Computed values

Q: What does GW (G0W0@PBE) give for BaTiO3 [Amm2] (+2% uniaxial strain along [010])?
A: The calculated direct band gap is 4.834 eV.
As measured, unstrained BaTiO3 (tetragonal, P4mm) has a smallest direct gap of 3.13 eV (single crystal, 298 K, from k^2 extrapolation, optical absorption edge).